First-principles data

Calculations on neodymium cobalt germanide (NdCo₂Ge₂) (I4/mmm, No. 139) with r²SCAN (remark: 4f moments left out) yield a largest atomic moment of 1.10 μB, a magnetisation of 0.00 T, a size of the spin polarisation at Fermi level of 0.00 % and a lead of parallel spins over the best other order of -32 meV per magnetic atom.